DFT results

Task: estimate the r2SCAN result for Si at the Σ5 (001) twist boundary in face-centred cubic Cu (one solute atom per 0.64 nm²) (remark: not checked against measurements).
Answer: FS segregation energy with the solute in its most stable site on either fracture surface, substitutional site in bulk Cu as zero (negative = bound) -0.30 eV

Q: What does r2SCAN give for bismuth segregated at the Cu(111)∥Ru(0001) coincidence interface (one solute atom per 0.72 nm², matched at 13:12 surface cells, rotated by 16.1°, Ru strained by -2.7% and -2.7%) (remark: not checked against measurements; an idealized interface, with no sites tried inside the Ru; the conductor would break within itself first)?
A: The free-surface segregation energy in copper, solute on the Cu fracture surface, referenced to a bulk substitutional site (negative if bound) is -2.78 eV.

Task: estimate the r2SCAN result for interfacial Pd in the Cu(111)/SiO₂(0001) coincidence interface (crystalline SiO₂, α-quartz structure, O-terminated) (one solute atom per 0.66 nm², matched at 4:1 surface cells, rotated by 0°, SiO2 strained by 2.8% and 2.8%) (remark: not checked against measurements; an idealized interface, with no sites tried inside the SiO2; the fracture surfaces are metastable; the conductor would break within itself first; the bare oxygen-rich face may have a lower form).
Answer: free-surface segregation energy in copper, solute on the Cu fracture surface, referenced to a bulk substitutional site (negative if bound) -0.21 eV

Q: What does r2SCAN give for Ti at the coincidence interface of Cu(111) with Ti-terminated TiN(111) (one solute atom per 0.66 nm², matched at 4:3 surface cells, rotated by 30°, TiN strained by -2.4% and -2.4%) (remark: not checked against measurements; an idealized interface, with no sites tried inside the TiN; the conductor would break within itself first)?
A: The surface segregation energy, substitutional solute in bulk Cu to the TiN fracture surface, negative if bound is 0.44 eV.

Q: What does r2SCAN give for Co at the coincidence interface of Cu(111) with N-terminated WC-type TaN(0001) (one solute atom per 0.66 nm², matched at 4:3 surface cells, rotated by 30°, TaN strained by -0.6% and -0.6%) (remark: not checked against measurements; an idealized interface, with no sites tried inside the TaN; the fracture surfaces are metastable)?
A: The surface segregation energy, substitutional solute in bulk Cu to the TaN fracture surface, negative if bound is -0.71 eV.

Q: What does r2SCAN give for Cr at the coincidence interface of Cu(111) with O-terminated α-Al2O3(0001) (one solute atom per 0.72 nm², matched at 13:4 surface cells, rotated by 13.9°, Al2O3 strained by -4.2% and -4.2%) (remark: not checked against measurements; an idealized interface, with no sites tried inside the Al2O3; a lower, rearranged form isn't counted; the host has moments that may be an artifact; the conductor would break within itself first; the fracture surfaces are metastable; the bare oxygen-rich face may have a lower form)?
A: The free-surface segregation energy in copper, solute on the Cu fracture surface, referenced to a bulk substitutional site (negative if bound) is -0.42 eV.